ZrTiN in C2/m / rMS-RPBEl (remark: doubtful: it includes the strain energy of another functional's geometry) / formation energy -1.16 eV/atom
PbSr₃O₅ in P-43m, no. 215 / HSE06 hybrid DFT / formation energy -2.07 eV/atom
WCo2Ni in I4/mmm / r2SCAN+rVV10 / formation energy 0.09 eV/atom
NbZr₄C₅ in R-3m, no. 166 / rev-vdW-DF2 (remark: doubtful: it includes the strain energy of another functional's geometry) / formation energy -0.93 eV/atom
K₂O₆IBr in R3m, no. 160 / r2SCAN meta-GGA / formation energy -0.90 eV/atom
Ni6TiSi4 in P-6m2 / MACE-MPA-0 (machine-learned potential) / formation energy -0.59 eV/atom
AlKC₂O₆ in R-3, no. 148 / r2SCAN+D4 / formation energy -2.13 eV/atom
ZnRuLaBa₃O₈ in Amm2, no. 38 / SevenNet-0 (machine-learned potential) / formation energy -2.28 eV/atom
Ti3Pd3Ge2Si in P-62m / HSE06 hybrid DFT (remark: doubtful: it includes the strain energy of another functional's geometry) / formation energy -0.84 eV/atom
Hg₄Se₃S in Cm, no. 8 / r2SCAN meta-GGA / formation energy -0.24 eV/atom
La₈As₅P in I-4, no. 82 / DFT (PBEsol) / formation energy -1.35 eV/atom
Ga₈Ag₃CuV₂Zr₂ in Fmm2, no. 42 / HSE06 hybrid DFT (remark: doubtful) / formation energy -0.21 eV/atom
PtRbO₆I in P312, no. 149 / vdW-DF2 (remark: doubtful: it includes the strain energy of another functional's geometry) / formation energy -0.50 eV/atom
AgLiCs₂Cl₄ in P4mm, no. 99 / rVV10 / formation energy -1.77 eV/atom
Hf₂STe₃ in C2/m, no. 12, ultrathin sheet, thickness 1 layer / r2SCAN+D3(BJ) / formation energy -1.11 eV/atom
β-vanadia in P2₁/m, no. 11 / MS1 (remark: doubtful: it includes the strain energy of another functional's geometry) / formation energy -2.30 eV/atom [expt.: V2O5 (Pmmn): formation enthalpy -380 kcal/mol (298 K)]
BiSc₄Te₃ in Cmmm, no. 65 / HSE06 hybrid DFT / formation energy -1.15 eV/atom
SrMoO4 in Cmcm / DFT (PBEsol) / formation energy -2.55 eV/atom [expt.: SrMoO4 (I41/a): formation enthalpy -369.8 kcal/mol (298 K)]
LaIrIn4 in Pmma / r2SCAN+SOC (remark: doubtful: it includes the strain energy of another functional's geometry) / formation energy -0.54 eV/atom
InScKCsO₄ in P-1, no. 2 / DFT (PBEsol) / formation energy -2.14 eV/atom
Zr2Pt3Si4 in Cmce / r2SCAN meta-GGA / formation energy -0.90 eV/atom
TlNa₄I₅ in Immm, no. 71 / DFT (PBEsol) / formation energy -1.28 eV/atom
Ni₄Ti₃ZrGe₄ in P-43m, no. 215 / MACE-MPA-0+D3(BJ) (machine-learned potential) / formation energy -0.68 eV/atom
PtFeHf₂Sb₂ in I-42d, no. 122 / r2SCAN meta-GGA / formation energy -0.74 eV/atom